Task: estimate the GLLB-SC result for MgZn2O3 in I-4m2 (+4.5% uniaxial strain parallel to [001]).
Answer: hole mass (harmonic mean over directions) 0.878 m_e